First-principles data

| compound | symmetry | case | method | remark | result |
|---|---|---|---|---|---|
| bixbyite (Ia-3) Y2O3 with a hydroxylated (111) face carrying bridging OH at an areal density of 3.1 nm⁻² | - | C atom (in CHO2; bonded to H and 2 O) of reacted HCOOH (split into CHO2 (on Y) and H (on O)), coverage = 0.52/nm2 | PBEsol ΔSCF on r²SCAN+rVV10 geometries | not checked against measurements; other products may be lower; less sure, as electrons probably drifted into a level that the hole pulls down | core-level C 1s binding-energy shift (relative to C bonded to H and 2 O in gaseous HCOOH) -3.10 eV |
| reaction 6 AlH3(N(CH3)3)(g) + 1/3 Ru3(CO)12(g) → RuAl6(s) + 6 N(CH3)3(g) + 4 CO(g) + 9 H2(g) | - | - | ωB97M(2) with measured sublimation enthalpies and rev-vdW-DF2's formation energy of the solid | the same calculation in ωB97M-V missed its lab check | reaction enthalpy at 298 K 1.32 eV |
| a-In-Ga-O (cation ratio In:Ga = 3:1) | - | O atom (bonded to 4 In at 2.13 to 2.31 Å), sample 5, generated by quenching, no defect introduced | LAK on r²SCAN geometries | such values missed their lab check; a learned potential made the glass | quadrupole coupling C_Q of ¹⁷O 1.93 MHz |
| gaseous SiF2(NMe2) | - | name: (dimethylamido)difluorosilicon | G0W0@ωB97X-D3(BJ)//ωB97X-D3(BJ) | not checked against measurements | binding energy of occupied level 19 (counted from the highest, with levels of like energy grouped) 28.5 eV; binding energy of occupied level 20 (counted from the highest, with levels of like energy grouped) 37.1 eV |
| fully CH3-capped Si(111) (1:1 ratio of CH3 to top-layer Si) | - | etch step (*Si)3Si(CH3) + HCl(g) → (*Si)3SiCl + CH4(g) (HCl replacing CH3), lateral cell size: 1.15 nm² | transition-state theory on r²SCAN+rVV10 | this method missed its lab check on barriers; a lower path may exist | log10 of the rate of crossing the barrier in s⁻¹ (from the gas at 1 Torr, per free site, 25 °C) -31.4; log10 of the rate of crossing the barrier in s⁻¹ (from the gas at 1 Torr, per free site, 250 °C) -16.4; log10 of the rate of crossing the barrier in s⁻¹ (from the gas at 1 Torr, per free site, 600 °C) -8.2; log10 of the rate constant of crossing the barrier in s⁻¹ (from the adsorbed state, 25 °C) -24.8 |
| Cl adatom on Ru(10-10) | - | most favorable site, 1.4 Cl atoms nm⁻² | rev-vdW-DF2 | - | height of Cl above the clean surface's top atoms 2.03 Å; distance from Cl to the nearest Ru 2.38 Å; Bader charge of Cl -0.42 e |
| Ti(0001) with 3.4 Br per nm² on its terrace | - | etch step *TiBr2 + *Br → TiBr3(g) (the Ti is an adatom, and takes Br from the terrace), 1.19 nm² cell | RPBE//r²SCAN+rVV10 | not checked against measurements; its electronic state is in doubt; r2SCAN+rVV10's magnetism here may be an artefact; the open-shell product is less sure | reaction energy (to the separated products) 3.47 eV; desorption energy of the gaseous product 3.42 eV |
| beta-Si3N4 | P6_3/m, No. 176 | Mg–Si complex (Mg_Si–Si_N), 3-coordinate N site, mean N–Si bond length 1.74 Å, spin-only moments 0 μB (charge -1) and 1 μB (charge -2), charge -1 in a higher-lying local minimum | DFT-r2SCAN | such values missed their lab check | relaxation energy (charge -1, from the geometry of charge -2) 1.03 eV; Huang Rhys factor (charge -1, from the geometry of charge -2) 25; effective phonon energy (charge -1, along the -1/-2 configuration coordinate) 35 meV; relaxation energy (charge -2, from the geometry of charge -1) 1.46 eV; Huang Rhys factor (charge -2, from the geometry of charge -1) 39; effective phonon energy (charge -2, along the -1/-2 configuration coordinate) 33 meV |